Calculated properties

HSE06 gives Ir2O6Sr [No. 162] a calculated energy band gap of 1.5 eV. HSE06 predicts that AgAuGeRaS4 [No. 5] has a calculated energy band gap of 1.8 eV. r²SCAN gives Br2Cd2Sb [No. 4] a calculated energy band gap of 1.4 eV. HSE06 gives Cs2MgCl4 [I4/mmm] a calculated energy band gap of 6.2 eV. r²SCAN predicts that C2NbV3 [No. 74] has a calculated energy band gap of 0.0 eV. HSE06 gives AlB6Ba6BiO18 [No. 148] a calculated energy band gap of 5.0 eV. DD-RSH-CAM with spin-orbit coupling gives GaLiN2Sr [No. 14] a calculated energy band gap of 3.5 eV. r²SCAN gives B4Mo2Ti [No. 71] a calculated energy band gap of 0.0 eV.